Compound & Symmetry & System & Method & Electronic DOS in a window of about ±0.2 eV centered on the Fermi energy [states/eV per atom] \\
\hline
tetragonal Ti$_5$Te$_4$(101) slab & I4/m, #87 & 6.9 Å slab & LDA & 1.131 \\